Calculations on the reaction N-SiH2(NEt2)* + NH2 → N-SiH2(NEtCHMe)* + NH3 (hydrogen abstraction by a radical; following N-H* + SiH2(NEt2)2 → N-SiH2(NEt2)* + HNEt2; the grafted Si is bonded to one NH of the surface) on β-Si$_3$N$_4$(0001) (NH$_2$: 6.0/nm², NH: 6.0/nm²) (1.50 nm² cell) with r2SCAN+rVV10 yield a zero-point correction to the activation barrier (from the adsorbed state) of -0.05 eV, a zero-point correction to the transition-state energy (relative to the separated reactants) of -0.01 eV and a zero-point correction to the reaction energy (from the separated reactants to the separated products) of 0.04 eV.